First-principles data

When the neutral point defect V_Zn (site 5 of 5) in MgZn5S5Se (P3m1) (periodic cell with 36 atoms) is calculated with r2SCAN+D3(BJ)-ATM (remark: doubtful: the moment doesn't fit the electron count, so bands are partly filled on this k-mesh), the net spin magnetic moment per cell is 0.750 μB and the maximum spin magnetic moment on a single atom is 0.239 μB.

We ran vdW-DF2 on the point defect Co_Ga in TlSe-type In0.5Ga0.5Te (1/8 substitution) (remark: doubtful: the moment doesn't fit the electron count, so bands are partly filled on this k-mesh) and found that its net spin magnetic moment per cell is 2.888 μB and its maximum spin magnetic moment on a single atom is 1.993 μB.

When the point defect Sn_Y in M-YTaO4 (C2/c) (1/4 substitution) is calculated with rMGGAC (remark: doubtful: the moment doesn't fit the electron count, so bands are partly filled on this k-mesh), the net spin magnetic moment per cell is 0.624 μB and the maximum spin magnetic moment on a single atom is 0.315 μB.

We ran DFT (r2SCAN) on the neutral point defect V_Zn in ScZnRhO4 (Imma) (periodic cell with 28 atoms) and found that its net spin magnetic moment per cell is 1.96 μB and its maximum spin magnetic moment on a single atom is 0.322 μB.

When the point defect Mn_Nb in Zr2Nb3Fe (R-3m) (1/12 substitution) is calculated with BEEF-vdW (remark: doubtful), the net spin magnetic moment per cell is 1.467 μB and the maximum spin magnetic moment on a single atom is 1.592 μB.

When the point defect Pb_V in spinel Mg2VO4 (1/4 substitution) is calculated with hybrid DFT (HSE06), the net spin magnetic moment per cell is 2.109 μB and the maximum spin magnetic moment on a single atom is 0.949 μB.

We ran mBJ on Ag substituting for Mg in MgO2 (Pa-3) (1 in 16) and found that its net spin magnetic moment per cell is 1 μB and its maximum spin magnetic moment on a single atom is 0.469 μB.

We ran r2SCAN+D3(BJ) on a neutral Bi vacancy in Ga2SbBi (P-4m2) (32-atom cell) (remark: doubtful) and found that its net spin magnetic moment per cell is 0.003 μB and its maximum spin magnetic moment on a single atom is 0.000 μB.

We ran r2SCAN+rVV10 on the point defect Pb_Na in NaTl2MnCl6 (I4/m) (1/5 substitution) and found that its net spin magnetic moment per cell is 21 μB and its maximum spin magnetic moment on a single atom is 3.971 μB.

We ran DFT (r2SCAN) on the neutral point defect Ta_Si in langasite Ba3Fe3Si2TaO14 (periodic cell with 46 atoms) (remark: not the ground state) and found that its net spin magnetic moment per cell is 29 μB and its maximum spin magnetic moment on a single atom is 3.849 μB.

We ran rev-vdW-DF2 on the neutral point defect V_Mn in MnBr2 (P63mc) (periodic cell with 24 atoms) and found that its net spin magnetic moment per cell is 33 μB and its maximum spin magnetic moment on a single atom is 4.395 μB.

We ran DFT (r2SCAN) on the point defect W_Mo in lacunar spinel Mo4GaS8 (F-43m) (x_W = 25%) and found that its net spin magnetic moment per cell is 1 μB and its maximum spin magnetic moment on a single atom is 0.209 μB.

When Cr substituting for V in CaV2O6 (C2/m) (8.33% Cr) is calculated with WC, the net spin magnetic moment per cell is 1 μB and the maximum spin magnetic moment on a single atom is 0.882 μB.

We ran DFT (r2SCAN) on Cu substituting for Cd in CdIn2O4 (I41/amd) (1 in 4) and found that its net spin magnetic moment per cell is 1 μB and its maximum spin magnetic moment on a single atom is 0.703 μB.

We ran r2SCAN+rVV10 on P substituting for O (site 1 of 2) in NaMn3O6 (C2/m) (1 in 18) and found that its net spin magnetic moment per cell is 25 μB and its maximum spin magnetic moment on a single atom is 2.772 μB.

When the point defect Nb_Sn in MgSc6SnN8 (P-42m) (1/4 substitution) is calculated with r2SCAN+D3(BJ)-ATM (remark: doubtful), the net spin magnetic moment per cell is 0.406 μB and the maximum spin magnetic moment on a single atom is 0.033 μB.

When a neutral Ir-on-In antisite (7-fold site) in Ir3In7 (Im-3m) (40-atom cell) is calculated with AM05 (remark: doubtful: the moment doesn't fit the electron count, so bands are partly filled on this k-mesh), the net spin magnetic moment per cell is 0.506 μB and the maximum spin magnetic moment on a single atom is 0.157 μB.

We ran DFT-PBEsol on Br substituting for O in rutile TiO2 (P42/mnm) (6.25% Br) (remark: doubtful: the moment doesn't fit the electron count, so bands are partly filled on this k-mesh) and found that its net spin magnetic moment per cell is 0.863 μB and its maximum spin magnetic moment on a single atom is 0.132 μB.

We ran DFT (r2SCAN) on the point defect Pb_Fe in KFeO2 (I-42d) (1/8 substitution) and found that its net spin magnetic moment per cell is 4 μB and its maximum spin magnetic moment on a single atom is 3.663 μB.

When a neutral P vacancy in B4N3P (Amm2) (64-atom cell) is calculated with DFT (LDA) (remark: doubtful: the moment doesn't fit the electron count, so bands are partly filled on this k-mesh), the net spin magnetic moment per cell is 0.891 μB and the maximum spin magnetic moment on a single atom is 0.125 μB.

We ran r2SCAN+rVV10 on the point defect Sn_Te in NiAs-type MgTe (P63/mmc) (1/36 substitution) and found that its net spin magnetic moment per cell is 2 μB and its maximum spin magnetic moment on a single atom is 0.627 μB.

When a neutral La-on-Ba antisite in Ba2LaRuO6 (P-1) (30-atom cell) is calculated with vdW-DF (remark: not the ground state), the net spin magnetic moment per cell is 8 μB and the maximum spin magnetic moment on a single atom is 1.745 μB.

We ran DFT (LDA) on the point defect Ti_Sb in BiSbSe2Te (R3m) (x_Ti = 25%) (remark: doubtful: the moment doesn't fit the electron count, so bands are partly filled on this k-mesh) and found that its net spin magnetic moment per cell is 0.857 μB and its maximum spin magnetic moment on a single atom is 0.459 μB.

When the neutral point defect V_O (1-fold site) in β-FeSO4 (periodic cell with 48 atoms) is calculated with DFT (r2SCAN), the net spin magnetic moment per cell is 32 μB and the maximum spin magnetic moment on a single atom is 3.532 μB.

We ran r2SCAN+D3(BJ) on the neutral point defect V_I (site 1 of 2) in Na2TlBiI6 (R3) (periodic cell with 30 atoms) and found that its net spin magnetic moment per cell is 1 μB and its maximum spin magnetic moment on a single atom is 0.393 μB.

We ran mTASK on the neutral point defect V_In (site 3 of 3) in In3Al2N3P2 (Cm) (periodic cell with 30 atoms) and found that its net spin magnetic moment per cell is 1 μB and its maximum spin magnetic moment on a single atom is 0.539 μB.

We ran PBEsol+SOC on the point defect Cr_Mg in MgO (1/27 substitution) and found that its net spin magnetic moment per cell is 4 μB, its maximum spin magnetic moment on a single atom is 3.550 μB and its maximum absolute site-resolved orbital moment m_orb is 0.041 μB.

We ran WC on the point defect Re_Sr (8-fold site) in SrHfO3 (Cmcm) (1/8 substitution) and found that its net spin magnetic moment per cell is 3 μB and its maximum spin magnetic moment on a single atom is 2.433 μB.

We ran DFT (r2SCAN) on the neutral point defect V_Sr (site 3 of 3) in Sr3Ga3N5 (P-1) (periodic cell with 44 atoms) and found that its net spin magnetic moment per cell is 2 μB and its maximum spin magnetic moment on a single atom is 0.619 μB.

When the neutral point defect V_Br (next to 1 Sc) in KNa2ScBr6 (R3) (periodic cell with 40 atoms) is calculated with DFT (LDA), the net spin magnetic moment per cell is 0.999 μB and the maximum spin magnetic moment on a single atom is 0.310 μB.

When the point defect Ru_Zn in stannite-type Cu2ZnSiTe4 (1/5 substitution) is calculated with r2SCAN0, the net spin magnetic moment per cell is 2 μB and the maximum spin magnetic moment on a single atom is 1.538 μB.

When the point defect K_Sr in BaSrBiAt (R3m) (1/7 substitution) is calculated with optPBE-vdW, the net spin magnetic moment per cell is 0.911 μB and the maximum spin magnetic moment on a single atom is 0.086 μB.